First-principles data

When GaNbO4 [P2/c] is calculated with r²SCAN, the mean bond length between the Ga site and its 8 nearest neighbours is 2.268 Å.